DFT results

Within HSE06+SOC, the junction between InxAl1−xAs (x = 0.75) and In0.625Al0.25Ga0.125As0.8125P0.1875, coherently strained to (001)-oriented InP is found to have a conduction band offset ΔE_c (positive if lower in In0.75Al0.25As) of 0.102 eV, a valence band offset ΔE_v (positive if lower in In0.625Al0.25Ga0.125As0.8125P0.1875) of 0.119 eV, a calculated E_g(In0.75Al0.25As) of 0.878 eV and a calculated E_g(In0.625Al0.25Ga0.125As0.8125P0.1875) of 1.099 eV.
Within HSE06+SOC, Cd0.75Mg0.25S0.375Se0.625/Cd0.6875Mg0.3125S0.25Se0.75 on InP(001) is found to have a conduction band offset ΔE_c (positive if lower in Cd0.75Mg0.25S0.375Se0.625) of 0.052 eV, a valence band offset ΔE_v (positive if lower in Cd0.6875Mg0.3125S0.25Se0.75) of -0.017 eV, a calculated E_g(Cd0.75Mg0.25S0.375Se0.625) of 2.023 eV and a calculated E_g(Cd0.6875Mg0.3125S0.25Se0.75) of 2.059 eV.
the junction between Hg0.4375Cd0.5625Se0.875Te0.125 and HgxCd1−xSe (x = 0.6875), coherently strained to (001)-oriented Hg0.6875Cd0.3125Se was studied in HSE06+SOC, where its conduction band offset ΔE_c (positive if lower in Hg0.4375Cd0.5625Se0.875Te0.125) equals -0.325 eV, its valence band offset ΔE_v (positive if lower in Hg0.6875Cd0.3125Se) equals 0.017 eV, its calculated E_g(Hg0.4375Cd0.5625Se0.875Te0.125) equals 0.507 eV and its calculated E_g(Hg0.6875Cd0.3125Se) equals 0.199 eV.
the junction between Si1−xSnx (x = 0.125) and Si1−xGex (x = 0.46875), coherently strained to (001)-oriented Si0.5Ge0.5 was studied in HSE06+SOC, where its conduction band offset ΔE_c (positive if lower in Si0.875Sn0.125) equals 0.125 eV, its valence band offset ΔE_v (positive if lower in Si0.53125Ge0.46875) equals -0.013 eV, its calculated E_g(Si0.875Sn0.125) equals 0.844 eV and its calculated E_g(Si0.53125Ge0.46875) equals 0.955 eV.
the junction between SrZrO3 and NaTaO3, coherently strained to (001)-oriented KTaO3 was studied in a dielectric-dependent hybrid+SOC (remark: this method failed a lab check: barrier for electrons), where its conduction band offset ΔE_c (positive if lower in SrZrO3) equals -1.528 eV.
the junction between Al0.3125Ga0.6875As0.4375P0.5625 and GaAs1−xPx (x = 0.75), coherently strained to (001)-oriented AlP was studied in HSE06+SOC, where its conduction band offset ΔE_c (positive if lower in Al0.3125Ga0.6875As0.4375P0.5625) equals 0.173 eV, its valence band offset ΔE_v (positive if lower in GaAs0.25P0.75) equals -0.046 eV, its calculated E_g(Al0.3125Ga0.6875As0.4375P0.5625) equals 1.918 eV and its calculated E_g(GaAs0.25P0.75) equals 2.045 eV.
MgSe0.8125Te0.1875/AlAs0.6875Sb0.3125 on InP(110) was studied in HSE06+SOC (remark: this method failed a lab check: barrier for electrons), where its conduction band offset ΔE_c (positive if lower in MgSe0.8125Te0.1875) equals 0.002 eV.
Within HSE06+SOC, the junction between CdS0.375Se0.5625Te0.0625 and GaSb, coherently strained to (110)-oriented GaSb (remark: this method failed a lab check: barrier for electrons) is found to have a conduction band offset ΔE_c (positive if lower in CdS0.375Se0.5625Te0.0625) of 0.674 eV.